With DFT (r2SCAN), we obtain for Ti5Al11 (P4mm) an ε″ (interband, 0.5 eV) of 58, an ε″ (interband, 0.75 eV) of 40, an ε″ (interband, 1 eV) of 31, an ε″ (interband, 1.25 eV) of 28, an ε″ (interband, 1.5 eV) of 32 and an ε″ (interband, 2 eV) of 24.
With r²SCAN+rVV10, we obtain for BiScS2 (C2/c) an average interband ε₂ between 800 and 2500 nm of 1.1.
Calculations on intermetallic Ti4WCo5 (#123) with DFT (r2SCAN) yield a Re εr at 633 nm wavelength of 13 and an imaginary part of the relative permittivity at 633 nm of 21.
With DFT (r2SCAN), we obtain for Ra2PuN3 (Cmcm) an effective mass of electrons of 0.77 mₑ.
With DFT (r2SCAN), we obtain for intermetallic NiCuZnAl (#99) a Bader volume averaged over Ni sites of 15.5 Å³, a Bader volume averaged over Cu sites of 14.8 Å³, a Bader volume averaged over Zn sites of 11.9 Å³ and a Bader volume averaged over Al sites of 6.4 Å³.
Calculations on the lithium actinium chromium oxide LiAc3Cr2O9 (#5) with r²SCAN+U yield a modulus of rigidity (G) of 94.5 GPa, a Young's modulus E of 237 GPa, a Poisson ratio (ν) of 0.25, a ρ of 8.62 g/cm^3, a bulk modulus of 161 GPa and a universal anisotropy factor AU of 0.09.
With r²SCAN+rVV10, we obtain for SmYS2I2 (Pmm2) a me* along a of 0.81 mₑ, an effective electron mass in the b direction of 1.2 mₑ and a c-axis electron effective mass of 2.2 mₑ.
With hybrid DFT (HSE06), we obtain for Na4Sr2GeP4 (Cc) a theoretical lowest direct bandgap of 1.34 eV and a theoretical Eg^SOC of 1.34 eV.
With hybrid DFT (HSE06), we obtain for C8H16Cl3N4S2Sb (#2) a theoretical bandgap energy of 3.80 eV.
With r²SCAN+U, we obtain for the cadmium indium chromium oxide CdInCrO4 (#74) an energy separation to the next valence band of the same spin of 0.00 eV.
Calculations on N2O4 (P21/c) with r²SCAN+rVV10 shifted to the HSE06 gap yield a refractive index n (λ → ∞) of 1.78, an electronic dielectric constant of 3.17, an optical constant n at 589 nm of 1.83, a birefringence in the long-wavelength limit of 0.268, a birefringence Δn at 589 nm of 0.314 and an Abbe value of 23.
With r²SCAN shifted to the HSE06 gap, we obtain for La3CuO2Se3 (#62) a refractive index n (λ → ∞) of 2.67, an electronic dielectric constant of 7.15, an optical constant n at 589 nm of 3.18, a birefringence in the long-wavelength limit of 0.040, a birefringence Δn at 589 nm of 0.293 and a lowest photon energy with direct absorption coefficient α_dir ≥ 1 μm⁻¹ of 1.92 eV.
Calculations on LaAg2Sb2 (Cmcm) with r²SCAN+rVV10 yield a cell volume per atom of 24.5 Å3/atom.
Calculations on CaTiS3 (Pnma) with DFT (r2SCAN) yield a ΔEf of -1.82 eV atom⁻¹.
With DFT (r2SCAN), we obtain for ZrNiPd2 (P4/mmm) an EFG tensor eigenvalue Vzz for Zr of 0.19 ×10²¹ V/m², a quadrupole asymmetry parameter for zirconium of 0.00, a modulus of the zirconium nuclear quadrupole coupling e²Qq/h of 0.819 MHz, a maximum zirconium nuclear quadrupole resonance (NQR) frequency of 0.246 MHz, an EFG tensor eigenvalue Vzz for Ni of -3.91 ×10²¹ V/m² and a quadrupole asymmetry parameter for nickel of 0.00.
With DFT (r2SCAN), we obtain for Ca2Ni4AlGe3 (P-4m2) a nearest-neighbour Ni–Ge distance of 2.37 Å, a nearest-neighbour Ni–Al distance of 2.42 Å and a nearest-neighbour Ca–Ni distance of 3.08 Å.